compound  symmetry  system  functional  remark  result
elementary step CH3CH2I* → CH2CH2I* + H* on PF3-covered Rh(111) with 3.0 preadsorbed PF3 per nm²  -  simulation cell of 1.01 nm² in the surface plane  harmonic transition-state theory on r2SCAN+rVV10//rev-vdW-DF2  the same calculation in rev-vdW-DF2 missed its lab check on clean surfaces' barriers; any barrier to entering the layer is left out; the slab's lower magnetic state isn't used; further bonds break past the saddle  log10 γ (reaction probability per gas-phase collision with the surface, no blocking by the layer, 300 °C) 0.0
GaSb (F-43m) with Cd replacing 3.12% of the Ga atoms (5.5×10²⁰ cm⁻³)  -  ordered doping with neutral centers, lattice parameters constrained to undoped r2SCAN+rVV10 values, excluding spin-orbit coupling  r2SCAN meta-GGA  the same calculation in HSE06 missed its lab check  theoretical host band gap change from the same number of free holes alone (jellium countercharge, no dopant atoms) 0.001 eV; increase in the optical gap ΔEg,opt (undoped host, equal hole density in jellium) 0.487 eV; optical effective mass m*_opt of the dopant-free host with as many holes and a uniform neutralizing background 0.321 m_0; unscreened plasma energy of the undoped host at the same hole concentration with a jellium background 1.54 eV
β-Ga2O3  -  nearest-neighbor Ti(Ga)–Si(Ga) pair, spin-1/2 complex with charge +1 and roughly Cs symmetry, on one Ga site with 4 bonds to O averaging 1.84 Å and another with 6 averaging 2.00 Å  HSE06 hybrid DFT  -  spin population summed over all Ga atoms 0.02 electrons; spin population summed over all O atoms 0.08 electrons; spin population summed over all Si atoms 0.00 electrons; spin population summed over all Ti atoms 0.90 electrons
Co  P63/mmc  in hydrostatic tension  DFT (PBEsol)  not checked against measurements; in PBEsol an instability sets in before the peak  theoretical strength in hydrostatic tension at the first true-stress peak 37.3 GPa; mean linear strain ε_eng at σ_peak 14 %; theoretical strength σth as a fraction of the triaxial elastic modulus 3B 0.051
initially bare Ru(10-10), after adsorbing 1.1 F per nm²  -  0.92 nm² cell  r2SCAN+rVV10  from a provisional projection; r2SCAN+rVV10's magnetism here may be an artefact  mean ICOHP of the intact Ru–Ru back bonds before modification, for surface Ru bonded to 1 F of the added atoms -1.64 eV; avg. ICOHP (Ru–Ru back bonds, intact), after modification, surface Ru bound to 1 added F -1.54 eV
VN  #187  Ti(i)  PBEsol on r2SCAN geometries  not checked against measurements; it pushes an atom of V off its site  Ti defect formation energy (reference: elemental bulk Ti) 9.00 eV
the aqueous cleavage of the Ge-Ge bond of Ge(OH)F2-GeH3 (a cluster model of germanium) by HF  -  3 further explicit waters, etchant at 1 mol/L, associative path  ωB97M-V/SMD//B3LYP-D4  this method missed its lab check  reactant-complex free energy at 25 °C, referenced to the free reactants 23.9 kJ mol⁻¹; free energy of TS1 (Ge–F formation with H transfer) relative to the isolated reactants at 25 °C 27.2 kJ mol⁻¹; free energy of the adduct intermediate relative to the isolated reactants at 25 °C 26.1 kJ mol⁻¹; relative Gibbs free energy of transition state 2 at 25 °C (Ge–Ge bond cleavage and H transfer, separated reactants taken as zero) 199.2 kJ mol⁻¹; free energy of the product complex with respect to the isolated reactants at 25 °C 26.3 kJ mol⁻¹
TaN  P-62m  Si on N's site  optB86b-vdW on r2SCAN geometries  not checked against measurements; may not be converged with the cell's size  Si impurity formation energy, referenced to bulk Si and N2 6.43 eV
amorphous oxide with a metal composition of In:Ga:Zn = 1:1:2  -  O atom (bonded to 4 Zn; 3.70 Å from the defect) at an O vacancy with one H 3.7 Å away (charge -1; as H on metal; the missing O was bonded to 2 Ga and 1 Zn; the metals nearest to the vacant site are Zn at 1.4 Å, In at 1.9 Å, Zn at 2.3 Å, Ga at 3.0 Å and Zn at 3.3 Å)  HSE06 on r2SCAN geometries  such values missed their lab check; a learned potential made the glass; metals trap two of the electrons, and in HSE06 such forms are almost never as stable as charge +1  ¹⁷O QCC (C_Q) 1.16 MHz
C-type Y2O3  -  nearest-neighbor O(i)–O(i) pair, charge -2, C1 symmetry, local vibrational mode: the highest of 4, mainly a stretch of O-O  HSE06 at r2SCAN's lattice  its lab check passed, but had no case like this  harmonic wavenumber ν̃ 983 cm^-1
interstitial oxygen close to the interface of SiO2 with the (11-20) face of 4H-SiC  -  3.5 Å into amorphous SiO2 from interface 1, bonded to 1 O + 1 Si at charge +1 and to 2 Si at charge -2  TASK  one site in one model; one charge is only metastable; not converged with the cell's size; the same calculation in HSE06 missed its lab check  defect level (+1/0) above EV of 4H-SiC -1.79 eV
freestanding (-111)-oriented monoclinic HfO2 (P21/c) thin film with a thickness of 5 cation layers  -  4 × (O → 2 F) per face per cell, cell area 44 Å²  r2SCAN+rVV10  not checked against measurements  cation layer 2–3 spacing change vs. bulk (layer 1 at surface, avg. of both sides) 0.3 %
α-cristobalite SiO2(101) with 4.9 single silanols per nm²  -  reaction O-H* + Co(EtCp)2 → O-Co(EtCp)* + EtCpH (first ligand exchange), 1.63 nm² cell  rev-vdW-DF2//r2SCAN+rVV10  not checked against measurements; its electronic state is in doubt  overall reaction energy, from separated reactants to separated products 1.23 eV; ΔE_rxn from the separated reactants to the separated products, at the most favourable site found 1.01 eV; desorption energy of the gaseous product 1.30 eV
Zr–O bond scission in ZrF3-OZr(OH)3, a molecular model of ZrO2, via acidic hydrolysis with H3O⁺ in water  -  microsolvated by 3 additional H2O, c(etchant) = 1 mol/L, bond hydrolysis  LC-ωPBE-D3(BJ)/SMD//B3LYP-D4  this method missed its lab check; includes the metal's uptake of water; the metal may hold too few waters; forms with a further bridge, which can be much lower, were left out  reactant-complex free energy at 25 °C, referenced to the free reactants -114.3 kJ mol⁻¹
the first transition state in the aqueous cleavage of the Si-O bond of Si(NH2)3-OSiH3 (a cluster model of silicon oxynitride) by F⁻ with NH4⁺  -  3 further explicit waters, etchant at 1 mol/L, its parts already together, associative path; at this point: Si-O forms and H transfer  ωB97M-V/SMD//B3LYP-D4  -  Si(central)–O(leaving) Wiberg index 0.73; intrinsic atomic orbital partial charge on the central silicon atom 1.80 e; leaving-oxygen IAO charge -1.01 e; bond order (Wiberg) of the nascent Si–O bond 0.11
amorphous oxide with a metal composition of In:Ga:Zn = 1:4:1  -  O atom (bonded to 1 In and 2 Ga; 2.80 Å from the defect) at interstitial H (charge -1; as H on metal; nearest metals In at 1.8 Å, In at 3.0 Å, Ga at 3.1 Å, Ga at 3.2 Å and Ga at 3.2 Å)  r2SCAN meta-GGA  such values missed their lab check; a learned potential made the glass; usually not the lowest form at this charge; includes a lasting rearrangement of the glass  ¹⁷O QCC (C_Q) 5.78 MHz; quadrupolar asymmetry 0.30
near-interface oxygen vacancy in a-SiO2/a-InGaZnO4, structural model 2  -  a-SiO2 side of interface 1, d = 1.7 Å  TASK  one site in one model; a metastable level in HSE06; a nearby site is lower; a lower state of another sort isn't counted; includes a wider rearrangement of the stack; the same calculation in HSE06 missed its lab check  thermodynamic transition level ε(+2/+1) relative to the valence band maximum of amorphous InGaZnO4 2.12 eV
pristine Ir(111)  -  N atom (in C8H20N2Si; bonded to 2 C and Si, and to Ir of the surface) of reacted SiH2(NEt2)2 (split into C8H20N2Si (on Ir) and 2 × H (on Ir)), adsorption density 0.63 nm⁻²  PBEsol ΔSCF on r2SCAN+rVV10 geometries  its lab check passed, but had no case like this; other products may be lower  binding energy of the N 1s photoemission line (zero at the Fermi level, calibrated using one measured line) 398.95 eV
H_i near the interface of In0.5Ga0.5P grown pseudomorphically on GaAs(001)  -  7.1 Å into the GaAs from interface 1, bonded to 1 As + 1 Ga at charge +1, bonded to 1 Ga at charge -1, Fermi level at the VBM of GaAs, against H2 molecules  HISS  one site in one model; not checked against measurements  formation energy (q = +1) 0.65 eV; formation energy (q = 0) 2.07 eV; formation energy (q = -1) 2.70 eV
cleavage of the Si-N bond in Si(NH2)F2-N(SiH3)2 (Si3N4 cluster model) by aqueous HF in the presence of H3PO4  -  explicit solvation by 3 extra waters, 1 molar etchant in preassociated form, associative channel  LC-ωPBE-D3(BJ)/SMD//B3LYP-D4  this method missed its lab check; no saddle was found, so a constrained structure stands in for it; in ωB97M-V/SMD it lies below a neighboring minimum, so is no barrier from that side  Gibbs free energy of the first transition state (Si-F bond formation) relative to the separated reactants at 25 °C 21.9 kJ mol⁻¹
zircon-type ZrSiO4  -  nearest-neighbor N(O)–N(O) pair, charge +1, spin 1/2, about C1 symmetry, nucleus: Zr with 6 O at 2.06 to 2.42 Å and 2 N at 2.16 to 2.25 Å, 2.16 Å from the atom with the most spin  PBEsol on HSE06 geometries  a lower, rearranged state exists; the isotropic part lacks core polarization  anisotropic component (A∥ − A_iso)/2 of the ⁹¹Zr hyperfine tensor -2.97 MHz
4H-SiC  #186  nearest-neighbor Sc(Si)–P(Si) pair, 4H polytype, charge +1, spin 1/2, on the quasi-cubic site of Si and the quasi-cubic site of Si, about C1 symmetry, nucleus: Si with 4 C at 1.87 to 1.88 Å, 1.87 Å from the atom with the most spin  r2SCAN on HSE06 geometries  the isotropic part lacks core polarization  isotropic hyperfine interaction with the ²⁹Si nucleus 23.1 MHz; ²⁹Si anisotropic hyperfine parameter b (with A∥ = a + 2b) -0.81 MHz
wurtzite GaN  #186  Re(Ga), charge +3, spin 1/2, about Cs symmetry, nucleus: Ga with 4 N at 1.91 to 2.08 Å, 3.25 Å from the atom with the most spin, mean of 2 alike  PBEsol on HSE06 geometries  -  ⁶⁹Ga nuclear quadrupole coupling eQV_zz/h 41.3 MHz; local spin population from Voronoi analysis 0.013 electrons
perovskite CaTiO3 with 1 La for Ca and 1 Li for Ca in 8 formula units  -  lowest arrangement found, stress-free, space group Pm  DFT (PBEsol)  not checked against measurements  frequency of the lowest optical mode at Γ in the 40-atom cell without LO-TO splitting 88 cm^-1; highest optical phonon frequency at q = 0 (40-atom cell, no non-analytical correction) 802 cm^-1